According to r2SCAN, Sr3Co2Ga3 [No. 12] has a max. atomic-sphere spin moment ms of 1.50 Bohr magnetons.